First-principles data

evGW@r2SCAN gives Ga3AlN3P (R3m) a calculated band gap of 1.15 eV.
WC gives B19 TiPt (Pmma) (+1.5% uniaxial strain along [010]) a reflectance at 589 nm of 49.08 %, a refractive index at 589 nm of 3.458, an extinction coefficient at 589 nm of 2.700, a refractive index at 193 nm of 1.416 and an extinction coefficient at 193 nm of 2.460.
DFT-PBEsol gives TiNi6Ge6 (P6/mmm) a formation energy of -0.41 eV/atom.
DFT-r2SCAN predicts that RuCo3Ag (R3m) (at 8 GPa) has a change in volume of -3.971 %.